First-principles data

orthorhombic ZnBeSe₂ (Pmn2₁, #31), (110) slab, t_film = 10.2 Å by DFT (r2SCAN) -> ionization potential 5.6 eV
tetragonal Hf₂Ba₃O₇ (I4/mmm, #139), substitutional lutetium on the hafnium site, sublattice concentration 1/4 by SCAN (remark: doubtful) -> net spin moment of the cell 0.956 μB
Ba6Ni2SiO7 (P1), far pair by PET-OMat-S (machine-learned potential) -> interaction energy of the pair (negative for attraction) -4.622 eV
triclinic Nb₂Ag₅ZnS₈ (P1, #1), close dopant pair by DFT (LDA) (remark: doubtful: it includes the strain energy of another functional's geometry) -> interaction energy of the pair (negative for attraction) 0.162 eV
orthorhombic Hg₄CdSeS₃Te (C222, #21) by PET-OMat-S (machine-learned potential) -> highest zone-centre vibration of the computed cell 248.0 cm⁻¹, energy of mixing from CdHg4Se4Te and CdHg4S4Te in the I-4m2 structure 6.552 meV/atom
Ag4Zn5Al (P4/mmm), (101) surface, 11.0 Å film by DFT (PBEsol) -> mean distance to the nearest neighbour 2.651 Å, distance between the film's outermost nuclei 10.50 Å, shortest distance between two atoms 2.509 Å
InGa3Al2N6 (P31m), C substituting for N (next to 1 Al and 3 Ga), 1 in 18 by r²SCAN+D4 -> net spin moment of the cell 0.982 μB, largest spin moment on one atom 0.230 μB
orthorhombic GaY₃Se₆ (Cmc2₁, #36) by DFT (PBEsol) -> volume 25 Å³ per atom